We ran revTPSS on sulvanite copper niobium sulfide (P-43m, no. 215) and found that its mean electron effective mass is 1.26 m_e.
When InTaO4 (indium tantalate) (Cmcm, no. 63) (-0.8% (001) biaxial strain) is calculated with HSE06, the lattice constant a is 5.939 Å, the lattice constant b is 8.861 Å, the lattice constant c is 6.755 Å, the density is 6.723 g/cm³, the mean distance to the nearest neighbour is 1.881 Å and the shortest distance from Ta to its first shell of neighbours is 1.803 Å.
When BaHISe (P6_3mc, no. 186) is calculated with HSE06, the calculated smallest direct gap is 4.500 eV and the hole mass (harmonic mean over directions) is 1.760 m_e.
As measured, unstrained AgGaSe2 (chalcopyrite, I-42d) has a refractive index of 2.57. When chalcopyrite silver gallium selenide (+1.12% shear deformation between [001] and [110]) is calculated with HSE06, the onset of strong absorption (10 per μm) is 2.976 eV, the reflectance at 589 nm is 22.36 %, the refractive index at 589 nm is 2.774, the extinction coefficient at 589 nm is 0.217, the refractive index at 193 nm is 2.261 and the extinction coefficient at 193 nm is 1.487.